Computed values

| Crystal | Space group | Case | Functional | Remark | Result |
|---|---|---|---|---|---|
| Ca3Al2Ge2 | No. 71 | r2SCAN structure, axes a < b < c | r²SCAN + Boltzmann transport with a constant mean free path | not checked against measurements | transverse orbital magnetoresistance Δρ/ρ (averaged over three axes, with field times mean free path at 100 T nm) 0.63 %; transverse orbital magnetoresistance Δρ/ρ (averaged over three axes, with field times mean free path at 1000 T nm) 28 %; longitudinal orbital magnetoresistance Δρ/ρ (averaged over three axes, with field times mean free path at 100 T nm) 0.40 %; longitudinal orbital magnetoresistance Δρ/ρ (averaged over three axes, with field times mean free path at 1000 T nm) 12 % |
| bimolecular oxidative-addition reaction between CuI(g) and NH3(g) producing CuH(NH2)I(g) | - | - | CCSD(T)//ωB97X-D3(BJ) | the same calculation in ωB97M-V missed its lab check on activation energies; a large T1 diagnostic; its basis overbinds saddles with such heavy atoms, so the barrier is probably too low | activation enthalpy at 298 K (from separated reactants, triplet path) 281.8 kJ/mol |
| an O vacancy with added H near the interface of amorphous HfO2 on amorphous InGa3Zn2O8 | - | 0.7 Å into the amorphous InGa3Zn2O8 from interface 2 | hybrid DFT (HSE06) | one site in one model; a lower structure may be missing; the passivant doesn't stay bonded at the defect; a nearby site is lower; a lower state of another sort isn't counted; includes a wider rearrangement of the stack; its depth differs with its charge; not checked against measurements | passivation reaction energy (negative if exothermic) exchanging atoms with H2 molecules (Fermi level at mid-gap of amorphous InGa3Zn2O8) -1.48 eV |
| an isolated pair of neutral S and Co atoms | - | lowest electronic state found, relative to the separate atoms | scalar-relativistic ωB97M-V | not checked against measurements | interaction energy (0.2 Å apart) 8244.0 eV; interaction energy (0.25 Å apart) 5186.9 eV; interaction energy (0.3 Å apart) 3389.9 eV; interaction energy (0.35 Å apart) 2293.2 eV; interaction energy (0.4 Å apart) 1591.9 eV; interaction energy (0.45 Å apart) 1136.5 eV |